DFT results

AtIBr$_{2}$ in Cmc2$_{1}$, no. 36
functional: rVV10
hole mass (harmonic mean over directions): 1.324 m_e

HgCu$_{2}$SiS$_{4}$ in I$\bar{4}$2m, no. 121, at a pressure of 4 GPa
functional: r2SCAN meta-GGA
hole mass (harmonic mean over directions): 0.473 m_e

SnSrCs$_{2}$GeS$_{4}$ in Cm, no. 8
functional: DFT (PBEsol)
hole mass (harmonic mean over directions): 0.534 m_e

PbBr4 in C2/c, at 8 GPa
functional: r2SCAN meta-GGA
hole mass (harmonic mean over directions): 0.453 m_e

Mg$_{2}$SiGeP$_{2}$As$_{2}$ in P1, no. 1, P1 atomic arrangement with 58% mixed pairs
functional: MS1
hole mass (harmonic mean over directions): 0.340 m_e

MgMnSe2 in P-4m2, +1% biaxial strain in the (001) plane
functional: AM05
hole mass (harmonic mean over directions): 0.425 m_e
largest spin moment on one atom: 4.460 μB

Mg$_{2}$GeSiN$_{4}$ in I$\bar{4}$2m, no. 121
functional: r2SCAN meta-GGA
hole mass (harmonic mean over directions): 1.434 m_e

C$_{6}$H$_{3}$I$_{3}$ in P2$_{1}$2$_{1}$2$_{1}$, no. 19, at a pressure of 3 GPa
functional: r²SCAN+D3(BJ)
hole mass (harmonic mean over directions): 1.143 m_e